DFT results

Crystal & Symmetry & System & Theory & r_min(Ce–N), charge state q = +1 [Å] & Ce off-site displacement, q = +1 [Å] & r_min(Ce–N), charge state q = 0 [Å] & Ce off-site displacement, q = 0 [Å] \\
\hline
ordered Ga0.125Al0.875N & Cm & Ce_Al, chemically ordered alloy, 4b site, 4 N neighbors, mean bond length 1.89 Å & DD-RSH-CAM & 2.14 & 0.06 & 2.23 & 0.02 \\